DFT results

Compound	Space group	Case	Method	Remark	Result
AgIn3As2S2	P-4m2	gap: HSE06, wavelength: 589, thickness: 500	r²SCAN+rVV10 with independent particles and HSE06's gap	-	polarization-dependent absorption edge shift 0.21 eV; α at λ = 589 nm 8.80 per μm; theoretical maximum solar cell efficiency for a film 500 nm thick 21.9 %; ion-clamped dielectric constant within the independent-particle approximation (IPA) 9.14
CaGaAlSe4	I-4	-	r²SCAN+rVV10	-	density 4.17 g/cm^3; energy above the convex hull of competing phases 48 meV/atom; E_coh per atom 4.07 eV per atom
As2OS2	P-1	-	strained cells' stresses (r²SCAN+rVV10)	-	longitudinal elastic constant cl (input to AMSET) 40 GPa
Sc4Pt3Ga	R-3m	-	r²SCAN, for the best-conducting or the mean polarisation	above a zero of ε1 at 2.34 eV that is too damped to count	energy of the first plasmon for the polarisation of highest conductivity or averaged over polarisations 13.03 eV
MnNi6Ge	Fm-3m	-	DFT-r2SCAN	-	atomic volume 11.1 A^3/atom
MgBe13	Fm-3c	-	DFT-r2SCAN	-	atomic volume 9.2 A^3/atom
AgCr2Te4	Fd-3m	-	DFT-r2SCAN	-	incompressibility 55 GPa
CuV(PO4)2	P21/m	-	r²SCAN+U	-	max. atomic moment 0.84 μB; Js 0.00 T; ferromagnetic stabilization energy relative to the lowest competing magnetic order -5 meV per magnetic atom
Ag2CuSbS4	I-4	-	DFT-r2SCAN	-	atomic volume 22.4 A^3/atom
CaSiTeO6	P312	-	revTPSS	-	net magnetization 0.00 μ_B/atom
Ti2AsTe2	R-3m	-	DFT-r2SCAN	-	net magnetization 0.00 μ_B/atom
NaZn2GaSe4(101) surface	I-42m	-	DFT-r2SCAN	-	surface energy per unit area 0.35 J/m2